Q: What does HSE give for Ba3ErRu2O9 [P63/mmc] (remark: 4f levels left out)?
A: The computed minimum vertical gap between the valence and conduction bands is 1.69 eV.